Simulation summary

CsCd4As3 (P4/mmm) / DFT-PBE / magnetic moment 0.00 μB/atom
rubidium strontium indium bromide RbSr<sub>2</sub>InBr<sub>6</sub> (No. 11) / r2SCAN+rVV10 / magnetic moment 0.00 μB/atom